Calculated properties

## RbYV2O6 in P4/mmm
HSE results
total magnetic moment per atom: 0.20 Bohr magnetons per atom

## LiAg4F5 in R-3m, #166
SevenNet-0 (machine-learned potential) results
remark: doubtful: it relaxed to a cell whose proportions differ from the given one's by over 8%; without LO-TO splitting
highest phonon wavenumber at q = 0 (without LO–TO splitting): 335 cm-1

## half-Heusler FeTaSb in F-43m, #216
MACE-MPA-0 (machine-learned potential) results
E_form: -0.17 eV atom⁻¹

## HfZr2Ni3 in Amm2
GGA-PBEsol results
remark: doubtful: it includes the strain energy of another functional's geometry
E_form: -0.47 eV atom⁻¹

## Si
GGA-PBE results
Poisson's ratio from the Hill-averaged bulk and shear moduli: 0.213
empirically estimated Vickers hardness: 9.446 GPa
longitudinal wave velocity of the polycrystalline aggregate: 8.677 km/s
polycrystalline transverse sound velocity: 5.237 km/s
Debye temperature Θ_D from the average sound velocity: 630.4 K
lab value: Poisson's ratio = 0.22 (polycrystal, polysilicon), Knoop hardness = 1150 kgf/mm² (cubic, 298 K), longitudinal speed of sound = 8.98 km/s (cubic, 0 K), transverse speed of sound = 5.33 km/s, Debye temperature = 658 K (diamond)

## Ti2NbHfO8 in Cm, #8
SevenNet-l3i5 (machine-learned potential) results
lowest optical phonon frequency at Γ (imaginary shown as negative): 71.55 cm-1

## Mg2Hg2S3Se in P3m1, #156
GGA-PBE results
E_form: -0.72 eV atom⁻¹

## NiFe2Ru in P4/mmm, #123, 10 GPa
LDA results
electronic density of states near the Fermi level (within about 0.2 eV): 1.270 states/eV per atom
spin polarization around the Fermi energy: -6.46 %
max. atomic spin moment m_s: 2.052 μ_B

## Nb in Im-3m
r²SCAN results
electronic density of states near the Fermi level (within about 0.2 eV): 1.436 states/eV per atom
average v_F: 5.844 10⁵ m/s

## VSnHfTe6 in P3m1, #156
optB88-vdW results
electronic density of states near the Fermi level (within about 0.2 eV): 0.594 states/eV per atom
spin polarization around the Fermi energy: 43.75 %
max. atomic spin moment m_s: 1.779 μ_B

## NbZrSr2O6 in P4/mmm, #123
GGA-PBE results
mean atomic volume: 14.0 Å³/atom

## Nb4As2O in P-6m2
MACE-MPA-0 (machine-learned potential) results
E_form: -0.57 eV atom⁻¹

## Ti2CSi in R-3m, #166
r²SCAN results
mean atomic volume: 13.0 Å³/atom

## GaB3N2As2 in Pmm2
HSE06@PBE results
theoretical band-gap energy: 0.72 eV

## rock-salt RbBr, biaxial ε_∥ = -1%, (001) plane
GGA-PBEsol results
lowest optical phonon frequency at Γ (imaginary shown as negative): 82.88 cm-1
mean electronic dielectric constant ε_∞: 2.610
polarization-averaged long-wavelength refractive index: 1.616
birefringence (n_e − n_o): -0.004
lab value: unstrained RbBr (Fm-3m): electronic permittivity = 2.36; unstrained RbBr (rock-salt, Fm-3m): refractive index = 1.5646 (at 486 nm)

## ordered Cs0.5Rb0.5Cl in P-3m1, #164
GGA-PBE results
mean atomic volume: 41.8 Å³/atom

## beta-Zr
r²SCAN results
electronic density of states near the Fermi level (within about 0.2 eV): 1.768 states/eV per atom
average v_F: 4.096 10⁵ m/s

## BiInAu3Ag in P-6m2, #187
PET-OMat-S (machine-learned potential) results
E_form: 0.03 eV atom⁻¹

## RhPtP2F2 in P3m1, at 1.5 GPa
GGA-PBE results
electronic density of states near the Fermi level (within about 0.2 eV): 0.388 states/eV per atom

## CsCl-type CsH
revPBE results
theoretical band-gap energy: 2.78 eV
lab value: CsH (Fm-3m): band gap = 4.4 eV (at zero pressure)

## YInAlN3 in P3m1
WC results
electron band mass: 0.43 m0

## delta-MoN in P63mc, #186, +2% [0001] uniaxial strain
GGA-PBE results
mean transverse strain ε_trans: -0.571 %

## AlGaY4As6 in P3m1, #156
GGA-PBEsol results
mean atomic volume: 29.3 Å³/atom

## rock-salt LiCl in Fm-3m
GGA-PBEsol results
theoretical band-gap energy: 6.35 eV
lab value: band gap = 9.5 eV (NaCl structure, approximate value)